| crystal | space group | system | method | remark | result |
|---|---|---|---|---|---|
| amorphous Si2N2O surface bearing 1.7 NH2 groups, 3.4 OH groups and 3.4 NH groups per square nanometer | - | etch step (*NH)(*O)SiF2 + HF(g) → (*O)SiF3···*NH2 (HF adding across the Si-N back bond; once the site has reacted with 1 HF), reaction at the Si initially bound to F, F, O and N at 1.58, 1.60, 1.62 and 1.68 Å, respectively, 1.18 nm² slab cell | HSE06-D3(BJ)//r2SCAN+rVV10 | r2SCAN+rVV10 missed its lab check on barriers; a higher saddle may lie on the way; its edge-sharing tetrahedra may be unusually reactive; one patch of a glass that a learned potential made; one site of one small amorphous model; the surface is metastable, as it has a lower form | barrier height ΔE‡ above the adsorbed pre-reaction complex 1.26 eV; saddle-point energy relative to the separated-reactant asymptote 0.52 eV; reverse barrier height 0.88 eV |
| acac ligand fragmentation (acac* → CH3C(O)CC(CH3)O* + H*) on Mo(110) | - | acac: acetylacetonate | harmonic transition-state theory on r2SCAN+rVV10//rev-vdW-DF2 | the same calculation in rev-vdW-DF2 missed its lab check on barriers | log10 of the forward rate constant in s⁻¹ at 200 °C 10.0; log10 of the forward rate constant in s⁻¹ at 300 °C 10.6; log10 of the forward rate constant in s⁻¹ at 400 °C 11.0; log10 kb (s⁻¹ per site, unit coverages) at 300 °C 4.3 |
| pristine Pt(111) | - | Ru atom (in C8H10O2Ru; bonded to 6 C, and to Pt of the surface) of the adsorbed product of the step Ru(dmbd)(CO)3 → Ru(dmbd)(CO)2* + CO* (dmbd = 2,3-dimethylbutadiene), areal coverage of 0.94 per square nanometer | PBEsol ΔSCF on r2SCAN+rVV10 geometries | not checked against measurements; the program warned about the relaxation's electronic state; the product may have lower forms; less sure for a transition metal in a compound | core-level Ru 3d5/2 binding-energy shift (relative to Ru bonded to 7 C in gaseous Ru(dmbd)(CO)3, after adding the adsorbate-free surface's work function) -1.24 eV |
| electron-induced cleavage of a free Co(SiH3)(CO)4 molecule into neutral Co(SiH3)(CO)3, the CO⁺ fragment ion and 2 outgoing electrons | - | - | PBE0-D3(BJ)//ωB97X-D3(BJ) | not checked against measurements | thermochemical threshold at 0 K 15.57 eV |
| H-covered 4H-SiC(0001) | - | neutral As atom on Si's site, 0.98 nm² cell | r2SCAN+rVV10 | this method missed its lab check; a state is metallic, and so sensitive to the k-mesh | segregation energy from the fifth atomic layer to the top atomic layer (negative if favourable) -0.23 eV; segregation energy from the fifth atomic layer to the third atomic layer (negative if favourable) -0.01 eV; segregation energy from the fifth atomic layer to the top atomic layer, with that site's H gone to the gas as ½ H2 (negative if favourable) -2.27 eV |
| layer of I adatoms on the Al-terminated (110) surface of Al3Ti | - | lateral cell area: 1.4 nm² | r2SCAN+rVV10//rev-vdW-DF2 | not checked against measurements | mean formation energy per adsorbate at 5.7 per nm², against I2(g) -1.62 eV; mean formation energy per adsorbate at 6.4 per nm², against I2(g) -1.55 eV |
| SiO2 (amorphous, 4.1 surface OH per nm²) | - | C atom (in C2H7NSi; bonded to 3 H and N; one of 2 alike) of the adsorbed product of the step O-H* + O-SiH(NMe2)2* → (O)2SiH(NMe2)* + HNMe2 (earlier: SiH(NMe2)3 binds at O-H and loses NMe2 as HNMe2), areal coverage of 0.69 per square nanometer | PBEsol ΔSCF on r2SCAN+rVV10 geometries | not checked against measurements; one small patch, and a learned potential made the glass; the surface is metastable, as it has a lower form; the product may have lower forms | shift in carbon 1s binding energy from that of carbon bonded to 3 H and N in tris(dimethylamino)silane vapour 0.29 eV |
| MoOI3 adsorbed on Si-terminated hexagonal MoSi2(10-11) | - | - | RPBE//rev-vdW-DF2 | the same calculation in rev-vdW-DF2 missed its lab check; the surface itself rearranges | adsorption energy, with more negative values meaning stronger binding -1.63 eV; formation energy referenced to solid Mo and gas-phase HI, H2O and H2 -2.59 eV |
| β-Si3N4(0001) with 6.0 OH and 6.0 NH per nm² | - | reaction O-H* + Ru(dmpd)2 → O-Ru(dmpd)* + Hdmpd (Ru(dmpd)2 = bis(2,4-dimethylpentadienyl)ruthenium), 1.50 nm² cell, gas at 10 Pa | transition-state theory on r2SCAN+rVV10 | this method missed its lab check on sticking probabilities; a lower path may exist; the saddle may be that of another motion; the slab has a lower form | log₁₀ of the net reaction rate per surface site (s⁻¹) at 150 °C, side reactions ignored -5.4; log₁₀ of the net reaction rate per surface site (s⁻¹) at 250 °C, side reactions ignored -3.5; log₁₀ of the net reaction rate per surface site (s⁻¹) at 350 °C, side reactions ignored -2.9; log₁₀ of the net reaction rate per surface site (s⁻¹) at 450 °C, side reactions ignored -2.6 |
| isolated neutral Zn–Te atom pair | - | lowest-energy spin-unrestricted solution found | scalar-relativistic r2SCAN | - | ⟨S²⟩ at 0.3 Å 0.00; ⟨S²⟩ at 0.35 Å 2.00; ⟨S²⟩ at 0.4 Å 1.00; ⟨S²⟩ at 0.45 Å 1.02; ⟨S²⟩ at 0.5 Å 2.01; ⟨S²⟩ at 0.6 Å 2.01 |
| SiH3Cl_ads → SiH3_ads + Cl_ads on silicon-terminated NiSi2(111) | - | - | optB88-vdW//rev-vdW-DF2 | the same calculation in rev-vdW-DF2 missed its lab check | activation barrier relative to the adsorbed reactant 0.62 eV; transition-state energy relative to the gas-phase reactant 0.25 eV |
| reaction Al(C2H5)3I* + TaI4* → Al(C2H5)2I* + Ta(C2H5)I4* on the Al-terminated Al3Ta(110) surface | - | - | harmonic transition-state theory on rev-vdW-DF2 | this method missed its lab check on barriers | log10(kf/s⁻¹) at 200 °C, per site at unit coverages -4.6; log10(kf/s⁻¹) at 300 °C, per site at unit coverages -1.8; log10(kf/s⁻¹) at 400 °C, per site at unit coverages 0.1; log10 kb (s⁻¹ per site, unit coverages) at 300 °C 3.1 |
| the reaction HCl* → Cl* + H* on Al-terminated RuAl(100) | - | - | harmonic transition-state theory on r2SCAN+rVV10//rev-vdW-DF2 | the same calculation in rev-vdW-DF2 missed its lab check on barriers; no saddle was found on the path | log10 of the forward rate constant in s⁻¹ at 200 °C 11.8; log10 of the forward rate constant in s⁻¹ at 300 °C 12.2; log10 of the forward rate constant in s⁻¹ at 400 °C 12.5; log10 kb (s⁻¹ per site, unit coverages) at 300 °C -2.2; log10 of the reaction probability per gas-surface collision at 300 °C -0.1 |
| formation of the [HfCl3(OH)2(H2O)]⁻ anion by H⁺ release from aqueous [HfCl3(OH)(H2O)2] | - | - | LC-ωPBE-D3(BJ)/SMD//B3LYP-D4 with no outer waters and a literature proton hydration energy | the same calculation in ωB97M-V/SMD missed its lab check; the method's mean absolute error on like measurements is 4.1 log units | pKa (25 °C) 2.2 |
| the gas-phase reaction Al(C2H5)2(EtCp) → Al(cyclo[C(CH2CH2)CHCHCHCH])(C2H5) + C2H6 | - | - | CCSD(T)//PBE0-D3(BJ) | the same calculation in ωB97M-V missed its lab check on main-group barriers | single-step activation enthalpy at 298 K 207.7 kJ mol⁻¹ |
| clean GaAs(111)B(2×2) slab | - | reaction H2(g) → H* + H* (dissociative adsorption) at two atoms of one trimer (bare As and bare As), lateral cell area of 1.66 nm² | r2SCAN+rVV10 | - | final-state H–As bond length (shorter of the two bonds formed) 1.52 Å; interatomic distance of the longer of the two new H-As bonds after the reaction 1.52 Å |
| 4H-SiC | P63mc | interstitial Ar | HSE06 | the carriers may be the host's own; a lower state may be missing; a charge may not be stable; this method missed its lab check on levels | ZPL energy for hole capture by the 0 charge state 1.57 eV; reorganisation energy λ for hole capture by a centre of charge 0 0.64 eV; mean phonon energy ħω for hole capture at q = 0 87 meV; Huang–Rhys factor S (lower bound, hole capture, q = 0) 7.4; classical hole capture barrier from the configuration coordinate diagram (initial charge 0) 0.34 eV; emission maximum assuming radiative hole capture by a center of charge 0 0.93 eV |
| silicon | Fd-3m, cubic | substitutional Zr on the Si site at the (111) extrinsic stacking fault, net charge 0 e | r2SCAN (VASP) | not checked against measurements; a lower structure may be missing | E_seg at the site nearest the fault plane, negative for binding -0.521 eV; change in fault energy per 1% of sites, estimated for a dilute random solid solution -21.4 mJ/m² |
| NH/C54-TiSi2(001), clean surface | - | intact molecule, surface coverage 0.64 nm^-2 | RPBE | not checked against measurements; may include a relaxation of the slab itself; the thin slab distorts; the surface is metastable, as it has a lower form | Ead (negative values indicate attraction to the surface) -4.98 eV |
| Zr5Te4 | I4/m, tetragonal | geometry optimized at the r²SCAN level | r2SCAN | - | ballistic conductance per unit area across the (001) plane 0.289 ×10¹⁵ S/m²; ballistic conductance per unit area across the (100) plane 0.302 ×10¹⁵ S/m²; ballistic conductance per unit area across the (110) plane 0.297 ×10¹⁵ S/m²; ballistic conductance per unit area across the (101) plane 0.288 ×10¹⁵ S/m²; ballistic conductance per unit area across the (111) plane 0.287 ×10¹⁵ S/m² |
| bixbyite In2O3 | Ia-3 | interstitial Au | r2SCAN with HSE06 band edges | a lower state may be missing; spin-orbit coupling matters here, and is left out; less sure for a partly filled d or f shell; an unsure finite-size correction; the carriers may be the host's own; a charge may not be stable; the host's gap may be too narrow | trap level Et − Ev (+4/+3) 0.42 eV; trap depth Ec − Et (+4/+3) 2.18 eV |
| polar AbA BcB configuration of parallel bilayer WS2 | - | under +1% biaxial strain, stacking listed bottom to top, anions in uppercase | rev-vdW-DF2 | not checked against measurements | electrostatic potential of the top vacuum region relative to the bottom one -64.5 mV; rigid-layer shear mode frequency 17.8 cm^-1; rigid-layer compressional mode frequency 29.8 cm^-1; splitting between the two highest valence bands at K 72 meV; change in average atomic-site electrostatic potential from the bottom layer to the top layer -63.6 mV |
| pentatungsten trisilicide | I4/mcm, tetragonal | Si_W, W 4b site | RPBE + defect scattering theory | not checked against measurements; spin-orbit coupling would change it | isotropic average of the dilute-limit defect resistivity per at.% 31.7 μΩ cm per at.% |
| tetragonal-phase (P4mm) PbZr0.5Ti0.5O3(001) with SrO-terminated SrMoO3(001) top and bottom contacts shorted together | - | 17 cation planes thick, ending in (Zr,Ti)O2, ordered alloy, cubic perovskite SrMoO3 strained to fit the film, abrupt single-domain model | r2SCAN+rVV10 | not checked against measurements | lower principal misfit strain in the electrode fitted to the film (+ tensile, − compressive) 0.2 %; higher principal misfit strain in the electrode fitted to the film (+ tensile, − compressive) 0.2 % |
| Ru(0001)-(2×2) with 0.25 ML of O in hcp sites | - | Hf atom (in Cl3Hf; bonded to 3 Cl, and to O and Ru of the surface) of the adsorbed product of the step HfCl4 → HfCl3* + Cl*, areal coverage of 0.99 per square nanometer | r2SCAN ΔSCF on r2SCAN+rVV10 geometries | its lab check passed, but had no case like this; its calibration, in a metal, may not carry over; the product may have lower forms; less sure for a transition metal in a compound | EB(Hf 4f7/2) (EF = 0, calibrated to one experimental line) 15.61 eV |
| near-interfacial O_i defect in an a-Al2O3/a-InGaZnO4 stack | - | 0.8 Å into the amorphous InGaZnO4 from interface 1, bonded to 1 O at charge +2, bonded to 1 Al + 1 Ga + 1 Zn at charge -2 | HSE06 | one site in one model; a metastable level; the glass itself may hold the carrier; includes a wider rearrangement of the stack; the defect moves or rebonds away from this site; not converged with the cell's size; this method missed its lab check; includes rebonding | ΔQ (0/-1) 36.1 amu^½ Å |
| first transition state in the aqueous oxidation of the Si-Ge bond of Si(GeH3)2F-GeH3 (a cluster model of SiGe) by H2O2 | - | 3 further explicit waters, etchant at 1 mol/L, multistep oxidation; at this point: Si-O forms and H transfer | B3LYP-D4/C-PCM | - | Si-Ge bond distance (bond to the leaving group) 2.404 Å; modulus of the imaginary frequency ωi 444 cm^-1; bond-forming Si–O distance 2.025 Å; angle of the bond being formed to the leaving-group bond 85 deg |
| ScF3(100) surface at its five-coordinated site | - | ligand transfer F* + Si(CH3)4 → CH3* + SiF(CH3)3, which hands CH3 to a top Sc atom (originally bonded to 5 F), A = 1.62 nm² per surface cell | r2SCAN+rVV10 | the product has a lower form | change in zero-point energy from the separated reactants to the separated products -0.05 eV |
| unsupported (011) nanosheet comprising 8 cationic layers of orthorhombic Pca21-Hf0.5Zr0.5O2 | - | bulk polarization along c, layer-by-layer Hf/Zr ordering, no adsorbates, face labels follow the as-cut polarization | HSE06 on r2SCAN+rVV10 geometries | not checked against measurements | energy of the parent bulk crystal relative to the bulk monoclinic (P21/c) phase 66.5 meV per cation |
| amorphous InGaZnO4 of low density (5.24 g/cm³) | - | Ga atom (bonded to 4 O at 1.83 to 1.89 Å), defect-free, quenched sample 8 | r2SCAN with semicore states | such values missed their lab check; a learned potential made the glass | ⁷¹Ga quadrupolar coupling constant C_Q 16.5 MHz |
| amorphous In-Ga-Zn oxide (In:Ga:Zn = 4:1:1) | - | O atom (bonded to 4 In; to 3 In without the defect; 2.67 Å from the defect) at an O vacancy holding one H (charge +1; as H on metal; the missing O was bonded to 4 In; nearest metals In at 2.0 Å, In at 2.1 Å, In at 2.2 Å, In at 2.8 Å and In at 3.7 Å) | LAK on r2SCAN geometries | such values missed their lab check; a learned potential made the glass | NQCC C_Q for ¹⁷O -2.57 MHz |
| the aqueous cleavage of the Si-C bond of Si(OSiH3)(OH)2-CH3 (a cluster model of a low-k organosilicate) by HF2⁻ | - | 3 further explicit waters, etchant at 1 mol/L, associative path | r2SCAN-D4/SMD//B3LYP-D4 | this method missed its lab check | reactant-complex free energy at 25 °C, referenced to the free reactants 5.6 kJ mol⁻¹; ΔG_TS1 referenced to the separate reactants (Si–F bond making and H transfer, T = 25 °C) 95.6 kJ mol⁻¹; Gibbs free energy of the intermediate (adduct) relative to the separated reactants at 25 °C 43.9 kJ mol⁻¹; ΔG‡(TS2) with respect to the separated reactants for Si–C scission with H transfer at 25 °C 140.3 kJ mol⁻¹; product-complex free energy at 25 °C, referenced to the free reactants -96.9 kJ mol⁻¹ |